Calculated properties

ZnGeO3 in R32 (on the lattice of NiGeO3) was studied in rigid-ion Morse (force field), where its single-crystal elastic constant C44 equals 82.65 GPa, its Voigt-Reuss-Hill Poisson ratio ν_VRH equals 0.293, its polycrystalline longitudinal elastic wave velocity vl equals 7.048 km s⁻¹, its speed of sound (shear waves, polycrystal) equals 3.814 km s⁻¹ and its θD from elastic constants equals 595.1 K.
Within r2SCAN meta-GGA, Ge2S4SnTe2 in Cm, #8 (lattice parameters set to Ti2SnS4Te2 values) is found to have a density of states within about 0.2 eV of the Fermi energy of 0.212 states/eV per atom.
Within DFT-LDA, CGe in P63/mmc, #194 (-1.2% uniaxial strain parallel to [0001]) is found to have a volume of 15 A^3/atom.
AlCoNi in I4mm, #107 was studied in DFT (PBEsol) (remark: doubtful), where its a equals 2.765 Å and its cell length c equals 8.746 Å.